Simulation summary

According to rev-vdW-DF2, the reaction Ru(acac)2(CO)2* → Ru(acac)2(CO)* + CO* on Ru(0001) precovered with 7.5 H per nm² (1.59 nm² cell, acac: acetylacetonate) (remark: this method missed its lab check on clean surfaces' barriers) has an Ea from the adsorbed reactant of 0.19 eV and a change in apparent activation energy relative to the clean surface, both measured from the gas phase of 0.39 eV.